| Formula | Space group | System | Functional | Remark | Average local moment magnitude [μ_B] | Largest absolute magnetic moment on any atom [μ_B] |
|---|---|---|---|---|---|---|
| orthorhombic TiSi | Pnma, orthorhombic | anti-site disordering, long-range order parameter S = 0.75 (S = 1 fully ordered, S = 0 fully random), ferromagnetic starting moments | r2SCAN on PBEsol geometries | the lattice partly rebuilt itself on relaxing; a cell changed shape, which a film might not allow; this functional tends to overestimate metals' moments; relaxed without spin | 0.03 | 0.78 |